DFT results

formula	space group	functional	cell volume per atom [Å^3/atom]
rhombohedral Na₂OsVO₆	No. 146	r2SCAN+U	12